Computed values

Task: estimate the MACE-MPA-0 (machine-learned potential) result for Zr2MoSiC4 in P3m1 (remark: without LO-TO splitting).
Answer: highest Γ-point phonon frequency 690 cm-1

Task: estimate the r²SCAN result for AgNCO in R3m (remark: without LO-TO splitting).
Answer: highest Γ-point phonon frequency 2198 cm-1

Q: What does PET-OMat-S+D3(BJ) (machine-learned potential) give for C4HClN2S2 in P21/c (at 1 GPa) (remark: without LO-TO splitting)?
A: The highest Γ-point phonon frequency is 3104 cm-1.

Task: estimate the HSE06+D3(BJ) result for C6H3F3 in C2/c (remark: without LO-TO splitting).
Answer: highest Γ-point phonon frequency 3254 cm-1